Nb$_{2}$GeC MAX phase, at the lattice parameters of Nb$_{2}$AuC by r2SCAN meta-GGA → DOS within ~0.2 eV of E$_{F}$ 0.482 states/eV per atom
Al3InS6 [Cm], +2% biaxial strain in the (001) plane by CAM-B3LYP → calculated minimum direct band gap 6.351 eV
Ti$_{2}$PtN [R$\bar{3}$m], at the lattice parameters of Ti$_{2}$RhN by r2SCAN meta-GGA → lowest ω$_{opt}$(Γ) (< 0 if imaginary) 110.8 cm-1, ρ$_{ph}$(300 K) in the ab plane 15.95 μΩ·cm, 300 K lattice-scattering resistivity along c 74.05 μΩ·cm, λ$_{ep}$ 0.408, mean free path of electrons at room temperature 6.052 nm
In$_{2}$PSb [Cm] by PET-OMAD-S (machine-learned potential) → ΔE$_{f}$ -0.1 eV per atom